Calculated properties

1. Nb6CN2 (P-31m): GGA-PBEsol volume 13.4 Å³ per atom